Computed values

Calculations on N at the Σ5 symmetric tilt GB in bcc Mo with boundary plane (210) and tilt axis [001] (1.13 solutes per nm² of boundary) with RPBE (remark: the same calculation in r2SCAN missed its lab check) yield a segregation energy from its most stable site in bulk Mo (negative if bound) (most stable site) of -2.06 eV.